crystal  space group  case  method  remark  result
Al1 Ga1 O1 Sc6  F$\bar{4}$3m  -  r²SCAN  -  B$_{0}$ 85 GPa
SrNi2Ge  P63/mmc  Pd substituting for Ni, 1 in 16  DFT-LDA  doubtful: it includes the strain energy of another functional's geometry  substitution energy E$_{sub}$ -0.28 eV
(110)-oriented Mn1 Ta4 surface  I4/m  15.3 Å thick film  HSE  -  work function Φ 4.17 eV
Mo2 Ta3 W3  Amm2  vanadium incorporated on the Ta sublattice (next to 2 Mo, 2 Ta and 4 W), 1 out of 12  r²SCAN  -  substitution energy E$_{sub}$ 0.12 eV